r2SCAN shifted to the HSE06 gap gives Ca2NbN3 (Cmc2_1, No. 36) a threshold energy for direct absorption of 1 per micrometer of 4.02 eV, a theoretical E_onset − E_g of 0.15 eV, a threshold energy for direct absorption of 10 per micrometer of 4.25 eV, an absorption coefficient at 589 nm from direct transitions of 0.00 per μm and an ideal solar cell efficiency for a 0.5 μm thick absorber with direct absorption only of 0.0 %.
r2SCAN+rVV10 gives double perovskite Cs2BiCuCl6 (Fm-3m, No. 225) a Cl NQR frequency ν_NQR (highest line) of 12.7 MHz.
r2SCAN meta-GGA gives MgZn12 (I4/mmm, No. 139) a 450 nm reflectance of 82 %, a 550 nm reflectance of 81 %, a 633 nm reflectance of 80 % and a 650 nm reflectance of 80 %.
r2SCAN meta-GGA predicts that Hf2AuAl2 (P4/mbm, No. 127) has a 450 nm reflectance of 49 %, a 550 nm reflectance of 49 %, a 633 nm reflectance of 50 % and a 650 nm reflectance of 50 %.